| formula | system | theory | remark | reaction energy per molecule relative to the uncoated surface and gas-phase molecules (negative = favorable) [eV] |
|---|---|---|---|---|
| clean wz-ZnO(10-10) surface | ordered monolayer of the thiol C6H6S (R-SH → RS* + H*, R = phenyl, H* on a surface anion), 2-molecule cell, 2.39 molecules/nm² | r2SCAN+rVV10 on rev-vdW-DF2 geometries | not checked against measurements | -2.57 |